Simulation summary

Task: estimate the RPBE//rev-vdW-DF2 result for (CH3)3CNH on Si-terminated Mo3Si(110) (remark: the same calculation in rev-vdW-DF2 missed its lab check).
Answer: formation energy (against CH4(g), NH3(g) and H2(g)) 3.23 eV

Q: What does DFT (PBEsol) give for C at the Σ3 (111)[1-10] symmetric tilt grain boundary in fcc Ir (one solute atom per 0.77 nm²) (remark: the same calculation in r2SCAN missed its lab check)?
A: The segregation energy from an interstitial site in bulk Ir (negative if bound) (most stable site) is 0.01 eV.

Task: estimate the HISS result for a vacant Zn site near the interface of an amorphous Al2O3 overlayer on amorphous InGaZn4O7 (d_int = 2.4 Å (in a-InGaZn4O7, from interface #1)) (remark: one site in one model; includes a wider rearrangement of the stack; the same calculation in HSE06 missed its lab check).
Answer: transition level above valence band of amorphous InGaZn4O7 (0/-2) 1.05 eV

Task: estimate the r²SCAN on r²SCAN+rVV10 geometries result for a Ru atom (bonded to 7 C, and to 2 Al of the surface) of intact adsorbed tricarbonyl(2,3-dimethylbutadiene)ruthenium on pristine RuAl(110) (surface coverage 1.00 nm⁻²) (remark: at best metastable, as a reacted form is lower).
Answer: Bader charge of Ru (ground state) 0.24 e, Bader charge of Ru (with the core hole, counting its charge) -0.04 e and adsorbate's gain of Bader electrons with the core hole (which overstates the charge transfer) 0.91

Task: estimate the PBEsol ΔSCF on r²SCAN+rVV10 geometries result for a surface Hf atom (bonded to 6 O, and to O of the adsorbate; 1.8 Å below the adsorbate-free surface's top heavy atom) beside intact adsorbed H2O on hydroxylated monoclinic HfO2(-111) surface (2.3 terminal OH/nm², 2.3 bridging OH/nm²) (surface coverage 0.76 nm⁻²) (remark: its lab check passed, but had no case like this; less sure for a transition metal in a compound).
Answer: core-level Hf 4f7/2 binding-energy shift (relative to the substrate's own line) 0.15 eV

Task: estimate the r2SCAN meta-GGA result for interstitial oxygen near the interface between amorphous HfO2 and the underlying amorphous In3GaZn2O8 (1.8 Å into the amorphous In3GaZn2O8 from interface 1, bonded to 1 Hf + 1 O at charge +2, bonded to 1 Hf + 2 Zn at charge -2) (remark: one site in one model; one charge is only metastable; the glass itself may hold the carrier; its depth differs with its charge; the same calculation in HSE06 missed its lab check).
Answer: transition level above valence band of amorphous In3GaZn2O8 (+2/+1) -0.23 eV, transition level above valence band of amorphous In3GaZn2O8 (+2/0) -0.27 eV and transition level above valence band of amorphous In3GaZn2O8 (+1/0) -0.30 eV

Q: What does CCSD(T)//PBE0-D3(BJ) give for the gas-phase reaction WOI → WO + I (remark: not checked against measurements; spin-orbit coupling is treated only roughly; a ground state's spin is unsure)?
A: The reaction enthalpy at 298 K is 291.7 kJ/mol.

Task: estimate the HSE06 ΔSCF on r²SCAN+rVV10 geometries result for a Cu atom (bonded to 2 N; one of 2 alike) of gaseous (N,N'-diisopropylacetamidinato)copper dimer ([Cu(iPr-amd)]2) (molecule in isolation) (remark: its lab check passed, but lacked some of these elements; less sure for a transition metal in a compound).
Answer: core-level Cu 2p3/2 binding-energy shift (relative to Cu bonded to 2 O and 2 C in gaseous Cu(hfac)(vtms)) -2.14 eV

Q: What does r²SCAN ΔSCF on r²SCAN+rVV10 geometries give for an O atom (bonded to H and C, and to 2 Mo of the surface) of intact adsorbed hexafluoroacetylacetone (enol) on pristine Mo(110) (surface coverage 0.89 nm⁻²) (remark: its lab check passed, but had no case like this)?
A: The core-level O 1s binding energy (from the Fermi level, calibrated to one measured line) is 533.93 eV.

Task: estimate the r2SCAN meta-GGA result for polar orthorhombic (Pca21) HfO2 with Si on 6.25% of the cation sites ((111) film at -2% biaxial strain, one quasi-random Hf30Si2O64 cell) (remark: not checked against measurements).
Answer: lattice constant a 5.270 Å, lattice constant b 4.958 Å and lattice constant c 5.004 Å

Task: estimate the r2SCAN meta-GGA result for the 11 O atoms (those within 4 Å of the defect) at an O vacancy (charge +2; the missing O was bonded to 1 Ga and 3 Zn; nearest metals Zn at 2.0 Å, Zn at 2.5 Å, Zn at 2.7 Å, Ga at 2.8 Å and Ga at 3.1 Å) in amorphous multicomponent oxide with In, Ga and Zn cations in a mole ratio of 1:3:6 (remark: not checked against measurements; a learned potential made the glass; includes a lasting rearrangement of the glass; without the cell's charged background, about 0.2 eV higher per unit of positive charge).
Answer: mean initial-state O 1s binding-energy shift (relative to the same atoms without the defect) -0.17 eV

Q: What does PBEsol ΔSCF on r²SCAN+rVV10 geometries give for a C atom (in C16H41N4Nb; bonded to 2 H, N and C; C-N 1.46 Å, C-C 1.53 Å; one of 5 alike) of reacted Nb(NtBu)(NEt2)3 (turned into C16H41N4Nb (with H2 from the slab, on O)) on α-cristobalite SiO2(101) slab with single (Q3) silanols at a coverage of 4.9 nm⁻² (surface coverage 0.61 nm⁻²) (remark: its lab check passed, but had no case like this; other products may be lower)?
A: The core-level C 1s binding energy (from the vacuum level of the adsorbate-free surface, calibrated to one measured line) is 291.53 eV.

Q: What does r²SCAN + SOC + Boltzmann transport with a constant mean free path give for Sn3PtBa (I4mm, #107) (after r2SCAN structural relaxation) (remark: the same calculation in r2SCAN missed its lab check)?
A: The apparent carrier density from the size of the mean Hall coefficient at 295 K is 4.68 ×10²² cm⁻³ and the Hall mobility at 295 K per nm of mean free path is 0.569 cm²/(V s).

Task: estimate the HSE06 hybrid DFT result for BaSb3 (C2/m) (r2SCAN structure, axes c < b < a) (remark: without dispersion, so weakly bound layers or chains may lie too far apart; its Fermi surface is small, so slight doping could change this greatly).
Answer: mean Fermi velocity 5.22 ×10⁵ m/s

Task: estimate the harmonic transition-state theory on optB88-vdW//rev-vdW-DF2 result for the dissociation of adsorbed SiClF2 into adsorbed SiF2 and Cl on the Ni/Si-terminated NiSi(111) surface (remark: the same calculation in rev-vdW-DF2 missed its lab check on barriers).
Answer: log10 of the forward rate constant in s⁻¹ (200 °C) 9.5, log10 of the forward rate constant in s⁻¹ (300 °C) 10.1, log10 of the forward rate constant in s⁻¹ (400 °C) 10.5 and log10 of the backward rate constant in s⁻¹ (300 °C, per site at unit coverages) 6.4

Task: estimate the PBEsol ΔSCF on r²SCAN geometries result for the germanium-carbon pair (Ge_{Al}–C_{N}) in AlN (charge 0, atom: Ge with 1 C at 1.85 Å and 3 N at 1.91 to 1.92 Å, part of the defect) (remark: such values missed their lab check).
Answer: core-level Ge 2p binding-energy shift (relative to Ge on Al's site at charge +1) -1.23 eV

Q: What does r²SCAN + Landauer transport give for H_i at the (131) twin boundary in TiSi2 (C54) (solute loading 2.74 atoms nm⁻², a the shortest axis, c the longest) (remark: this method missed its lab check on pure metals' clean boundaries; may not be converged)?
A: The specific resistance added to the clean boundary's is 0.060 fΩ m², the specific resistance is 2.00 fΩ m², the mean electron reflection probability is 55.5 % and the Landauer conductance per area is 0.2777 ×10¹⁵ S/m².

Q: What does r²SCAN+rVV10//rev-vdW-DF2 give for the reaction Ru(EtCp)2* → Ru(cyclo[C(CHCH3)CHCHCHCH])(EtCp)* + H* on Ru(10-11) (remark: this method puts whole depositions too far uphill)?
A: The reaction energy (each species adsorbed separately) is -3.21 eV.

Q: What does r2SCAN meta-GGA give for Ta (Im-3m, #229) (uniaxial strain εzz, z ⊥ (111), εxx = εyy = εxy = 0)?
A: The distance between the Ta-Ta neighbours that the load stretches most (at 15% tensile strain) is 3.289 Å, the distance between the Ta-Ta neighbours that the load stretches most (at 18% tensile strain) is 3.375 Å, the distance between the Ta-Ta neighbours that the load stretches most (at 21% tensile strain) is 3.461 Å and the distance between the Ta-Ta neighbours that the load stretches most (at 24% tensile strain) is 3.547 Å.

Q: What does r2SCAN meta-GGA give for a Zn atom (bonded to 5 O; 2.60 Å from the defect) at interstitial H (charge +1; as a hydroxyl; nearest metals Ga at 2.3 Å, Zn at 2.6 Å, Ga at 2.9 Å, In at 3.1 Å and Ga at 3.2 Å) in amorphous multicomponent oxide with In, Ga and Zn cations in a mole ratio of 2:2:1 (remark: such values missed their lab check; a learned potential made the glass; includes a lasting rearrangement of the glass)?
A: The quadrupole coupling C_Q of ⁶⁷Zn is 8.8 MHz and the field-gradient asymmetry η is 0.81.

Task: estimate the ωB97M-V without VV10//ωB97X-D3(BJ) result for gaseous WH2F (name: fluorodihydridotungsten) (remark: not checked against measurements).
Answer: mean static electronic polarizability 6.96 Å³

Task: estimate the ωB97M-V/SMD//B3LYP-D4 with 12 explicit outer waters result for [Fe(H2O)6]³⁺ dissolved in water (sextet state, octahedral geometry).
Answer: mean total intrinsic atomic orbital charge on the outer waters 1.04 e

Q: What does ωB97X-D3(BJ) give for gaseous SnMeBr⁺ (doublet, cation of: bromo(methyl)tin)?
A: The zero-point energy is 0.977 eV, the lowest harmonic wavenumber is 51 cm-1 and the highest harmonic wavenumber is 3233 cm-1.

Task: estimate the r²SCAN + T-matrix and Boltzmann transport result for interstitial F in zinc-blende BP (F-43m) (charge +1, no free-carrier scattering, 1e20 defects/cm³) (remark: this method missed its lab check on dopants that give free carriers; rough, as an atom is too loosely held to be harmonic; its structure depends on the supercell's size).
Answer: reduction of the lattice thermal conductivity at 300 K 48 % and added thermal resistivity at 300 K 2.0 m K/kW